Calculated properties

Formula	Symmetry	System	Functional	Cu–Al nearest-neighbour bond length for charge +1 [Å]
cubic ordered AlSb<sub>0.75</sub>As<sub>0.25</sub>	P-43m	interstitial copper atom, an ordered alloy	HSE06	2.61